Computed values

PBEsol predicts that the neutral point defect He(i) in Ti4Al5 (space group I4/mmm, no. 139) (27-atom cell) has a DOS near EF (about ±0.4 eV) of 0.683 states/eV per atom.

r2SCAN+rVV10 gives the neutral point defect Cu(i) in BaMnS2O8 (space group R-3, no. 148) (36-atom cell) a total spin moment ms of the cell of 14 μB and a highest spin moment of any atom of 4.419 μB.